First-principles data

Compound & System & Functional & Remark & Result \\
\hline
amorphous Al₂O₃ with 7.2 OH/nm² & reaction Ru(dmbd)(CO)3 → Ru(dmbd)(CO)2* + CO (Ru(dmbd)(CO)3 = tricarbonyl(2,3-dimethylbutadiene)ruthenium), in-plane cell area 1.11 nm² & r²SCAN+rVV10 & not checked against measurements; one patch of a glass that a learned potential made; the slab has a lower form & adsorbed-product state energy with respect to the isolated reactants 0.06 eV; ΔE, separated reactants → separated products 0.26 eV; byproduct desorption energy, E_des 0.19 eV \\
clean Si(001)-2×1 & reaction SiH4(g) → SiH3* + H* (dissociative adsorption; SiH3 goes to the Ge atom and H to the Si atom) at neighbouring atoms of two dimers in one row (bare Si and bare Ge), 2.36 nm² cell & HSE06-D3(BJ)//r²SCAN+rVV10 & not checked against measurements; a state with two lone dangling bonds may have a lower, spin-polarized form & product energy referenced to the separated reactants -1.82 eV \\
β2 phase of the otherwise clean GaAs(001)-(2×4) surface & reaction AsH2* → AsH* + H* (decomposition of an adsorbed fragment; the group's H moves to a surface As atom that is three or more bonds from its site, and its As atom bonds to a surface Ga atom that is two bonds from its site) at a threefold atom at the trench's edge and the dimer atom that it bears (Ga-AsH2 and As-H), in-plane supercell area 2.55 nm² & HSE06-D3(BJ)//r²SCAN+rVV10 & not checked against measurements & energy of reaction 0.52 eV \\
SiH₃CH₂CHCH₂* → CH₂CHCH₂* + SiH₃* reaction on silicon-terminated IrSi(011) (axes b < a < c) & - & RPBE//rev-vdW-DF2 & not checked against measurements; a pose with a barely broken bond is lower & energy of reaction with all species adsorbed separately -1.17 eV \\
CH₂CCHC(ads) → CH₂CCC(ads) + H(ads) on CoSi(100) with mixed Co/Si termination & - & r²SCAN+rVV10//rev-vdW-DF2 & not checked against measurements; the slab's lower magnetic state isn't used & energy of reaction with all species adsorbed separately 0.57 eV \\
Mo(110) (clean surface) & reaction MoO2Cl2 → MoO2Cl* + Cl* at a full inhibitor layer of diethyl sulfide (bound by Et2S → C2H5S* + C2H5*; 2.6 per nm²), less one molecule per cell,, in-plane cell area 1.54 nm² & optB88-vdW//r²SCAN+rVV10 & not checked against measurements; the reference layer relaxed to a lower form & adsorbed-product state energy with respect to the isolated reactants -4.57 eV \\
bare ZrN(100) & etch step SF6(g) → 2 F (each on 1 Zr) + SF4 (on 1 Zr), where the SF4 is held only through its F, with no bond from its S to the surface (SF6 breaking its S-F bond), 1.36 nm² cell & rev-vdW-DF2//r²SCAN+rVV10 & not checked against measurements; its electronic state is in doubt & energy of reaction, separated reactants to product -7.02 eV \\
Si(100)-(2×1), with one H on each dimer atom & reaction Mo(MeCp)(CO)2(NO) → Mo(CO)2(NO)* + MeCp* (opening one of the surface's Si-Si bonds; Mo(MeCp)(CO)2(NO) = dicarbonyl(methylcyclopentadienyl)(nitrosyl)molybdenum), 1.18 nm² cell & ωB97M-V//r²SCAN+rVV10 & not checked against measurements & adsorbed-product state energy with respect to the isolated reactants 1.74 eV \\
the reaction CHNH2* → NH2* + CH* on Si-terminated tetragonal MoSi2(112) & - & RPBE//rev-vdW-DF2 & not checked against measurements; the surface itself rearranges & energy of reaction with all species adsorbed separately -1.41 eV \\
AlHF(a) → AlF(a) + H(a) on the Rh(111) facet & - & optB88-vdW//rev-vdW-DF2 & this method puts whole depositions too far uphill; a bond is so stretched that an adsorbate may be little more than its pieces & energy of reaction with all species adsorbed separately -0.06 eV \\
Cl–H bond cleavage in adsorbed HCl, leaving Cl* and H*, on RhAl(110) with mixed Al/Rh termination & - & rev-vdW-DF2 & not checked against measurements & energy of reaction with all species adsorbed separately -1.51 eV \\
the reaction CH2CH* → CH2C* + H* on Ru(10-11) & - & optB88-vdW//rev-vdW-DF2 & not checked against measurements & energy of reaction with all species adsorbed separately -0.56 eV \\
surface reaction Al(CH₃CH(CH₂)CH₃)3Cl(ads) + RuCl₃(ads) → Al(CH₃CH(CH₂)CH₃)2Cl(ads) + Ru(CH₃CH(CH₂)CH₃)Cl₃(ads) on RuAl(100) with Al termination & - & r²SCAN+rVV10//rev-vdW-DF2 & this method puts whole depositions too far uphill; a bond is so stretched that an adsorbate may be little more than its pieces & energy of reaction with all species adsorbed separately -1.10 eV \\
non-crystalline SiOₓ of composition x = 1.5 (Si₄₄O₆₆ cell) & reaction Si-Si + H2O → Si-OH + H-Si of one molecule with one Si-Si bond, on average for 2 bonds taken as representative & r²SCAN+rVV10 & this method missed its lab check on reaction energies; the glass is a bond-switching model; many such bonds gave no path & overall reaction energy from the free gas molecule and guest-free glass to the product (negative if downhill) -0.49 eV \\
the reaction CH3CHC* → CH2CHC* + H* on Si-terminated C49-TiSi2(021) (axes a < c < b) & - & rev-vdW-DF2 & not checked against measurements & energy of reaction with all species adsorbed separately -0.18 eV \\
the reaction SiHF2* → SiHF* + F* on Si-terminated NbSi2(10-12) & - & r²SCAN+rVV10//rev-vdW-DF2 & not checked against measurements; the surface itself rearranges & energy of reaction with all species adsorbed separately -0.10 eV \\
pristine anatase TiO₂(101) & ligand transfer O* + SF4 → O-SF3* + F*, which hands F to a top Ti atom (originally bonded to 5 O), 1.55 nm² slab cell & RPBE//r²SCAN+rVV10 & not checked against measurements & energy of reaction, separated reactants to product -0.18 eV; lowest reaction energy found among the sites, separated reactants to product -0.18 eV \\
elementary step CHOH* + * → CH* + OH* on Pt(111) & - & RPBE//rev-vdW-DF2 & not checked against measurements & energy of reaction with all species adsorbed separately 0.41 eV \\
amorphous SrTiO3 & reaction Sr-O + H2O → Sr-OH + H-O of one molecule with one Sr-O bond, at one 2.63 Å bond picked for a low transition state, with the attacked Sr bonded to 7 O, and the leaving O to 1 Ti and 3 Sr at angles of 90°, 118° and 145° to the bond & r²SCAN on r²SCAN+rVV10 geometries & the same calculation in r2SCAN+rVV10 missed its lab check on reaction energies; a learned potential made the glass; other bonds change too; the search is unsure in glasses with a metal; the attacked bond doesn't fully break & overall reaction energy from the free gas molecule and guest-free glass to the product (negative if downhill) -0.93 eV \\
Al(111) with 0.9×10¹⁴ F/cm² on its terrace & etch step *AlF + *F → AlF2(g) (the Al is an adatom, and takes F from the terrace), 1.10 nm² slab cell & RPBE//r²SCAN+rVV10 & not checked against measurements; the initial surface has a lower form; the open-shell product is less sure & reaction energy to the separated products 1.03 eV \\
SiOCH, modeled as methylated amorphous SiO₂ with 2.8 Si-CH₃ and 1.4 OH per nm² & reaction benzaldehyde → C7H6O(CH3)* (in which the surface's Si-C bond parts, with what it took from the surface in brackets), in-plane cell area 1.45 nm² & ωB97M-V//r²SCAN+rVV10 & not checked against measurements; one patch of a glass that a learned potential made; the slab may have a lower form & adsorbed-product state energy with respect to the isolated reactants -1.80 eV \\
the reaction cyclo[CH(SiI)CHCHCHCH]* → cyclo[CH(Si)CHCHCHCH]* + I* on Si-terminated TaSi2(10-12) & - & r²SCAN+rVV10//rev-vdW-DF2 & not checked against measurements; the surface itself rearranges & energy of reaction with all species adsorbed separately -0.68 eV \\
(0001) surface of β-Si₃N₄ covered by 6.0 NH₂ and 6.0 NH per nm² & reaction N-H* + SiHCl3 → N-SiHCl2* + HCl (first ligand exchange), in-plane supercell area 1.50 nm² & rev-vdW-DF2//r²SCAN+rVV10 & not checked against measurements & energy of reaction between isolated reactants and isolated products -0.15 eV; ΔE_rxn from the separated reactants to the adsorbed products, prior to desorption -0.66 eV; E_des (product) 0.51 eV \\
a-InGaZnO₄ & reaction Zn-O + H2O → Zn-OH + H-O of one molecule with one Zn-O bond, for one 1.89 Å Zn–O linkage taken as typical, its attacked Zn having 4 bonds to O and its outgoing O having 2 to Ga and 1 to Zn, at 114° and 128° to the linkage & PBE0-D3(BJ) on r²SCAN+rVV10 geometries & the same calculation in r2SCAN+rVV10 missed its lab check on reaction energies; a learned potential made the glass; other bonds change too; the search is unsure in glasses with a metal; the attacked bond doesn't fully break & overall reaction energy from the free gas molecule and guest-free glass to the product (negative if downhill) 0.16 eV \\